With r²SCAN, we obtain for Ag$_2$SnS$_2$Se (Cmc2$_1$, #36) a cell parameter a of 12.36 angstrom, a b lattice parameter of 7.225 angstrom, a length of lattice vector c of 6.868 angstrom, a volumetric mass density of 5.171 g/cc, a mean nearest-neighbour (NN) spacing of 2.466 angstrom and a mean separation ⟨d⟩ between silver and its 4 closest neighbors of 2.586 angstrom. Calculations on a (100)-oriented MgBeZn$_2$O$_4$ surface (I$\bar{4}$2m, #121) (6.6 Å thick) with r²SCAN yield an ionization potential of 6.45 eV.